Simulation summary

formula & space group & case & functional & result \\
\hline
AlFeMnS4 & P4122 & - & r²SCAN & V/N 18.5 Å³ per atom \\
Fe6Sn6Zr & P6/mmm & 119Sn Mössbauer spectrum & r²SCAN & average Mössbauer isomer shift (IS) referenced to CaSnO3 or SnO2 1.73 mm/s \\